DFT results

Mo diffusion along the Σ7 (21-30)[0001] symmetric tilt grain boundary in hcp Ru by PBEsol (remark: the same calculation in r2SCAN missed its lab check; may depend on the cell's width) → migration activation energy E_m of interstitial(cy) Mo parallel to [0001] 1.30 eV, migration activation energy E_m of interstitial(cy) Mo parallel to [4-510] 3.96 eV